Simulation summary

Within HSE06, a random solid solution of CuAl0.65In0.35Te2 in #122 is found to have a theoretical band gap of 1.73 eV.